Calculated properties

crystal	case	method	remark	principal ¹¹⁵In hyperfine coupling constant of smallest magnitude [MHz]	principal ¹¹⁵In hyperfine coupling constant of intermediate magnitude [MHz]	largest-magnitude principal value of the ¹¹⁵In hyperfine tensor [MHz]
bixbyite indium oxide	(Al_In–Zn_In) defect complex, charge 0, spin 1/2, on the In site with 6 O at a mean 2.18 Å and the In site with 6 O at a mean 2.19 Å, about C1 symmetry, nucleus: In with 6 O at 2.11 to 2.28 Å, 4.69 Å from the atom with the most spin	HSE06	a lower, rearranged state exists; the isotropic part lacks core polarization	-31.5	-38.1	-38.9